Calculated properties

Calculations on a two-dimensional structure of YLaTe₆ (in-plane strain: +0.75%, biaxial) with WC yield a density of states within about 0.2 eV of the Fermi energy of 0.271 states/eV per atom. With LDA, we obtain for Zn2SSe (space group P3m1) (+2% uniaxial strain along [11-20]) a calculated energy band gap of 1.4 eV. Calculations on Al8P7As (space group Cm) with PET-OMAD-S (machine-learned potential) yield an elastic-constant Debye temperature T_D of 458.4 K. Calculations on a two-dimensional structure of MoWSe₂Te₂ with PBE yield a calculated direct band gap of 1.242 eV. Calculations on CuAl (space group P6̄m2) (under biaxial strain of +2.4% in the (0001) plane, other dimensions fixed) with EAM (force field) (remark: doubtful: it relaxed to a cell whose proportions differ from the given one's by over 8%) yield an E(ε) − E(0) of 11.62 meV/atom and a direction-averaged in-plane stress σ_ip (positive for tension) of 5.348 GPa. Calculations on NiPtMo (space group Imm2) with LDA yield a calculated energy band gap of 0.0 eV. With SevenNet-l3i5 (machine-learned potential), we obtain for In4GaSb5 (space group Cm) (-1.2% biaxial strain in the (001) plane) a mean atomic volume of 35 Å3/atom. Calculations on ZrCl₄ (space group P2/c) (under biaxial strain of +1.5% in the (010) plane, other dimensions fixed) with HSE06@PBE yield a calculated direct band gap of 5.257 eV.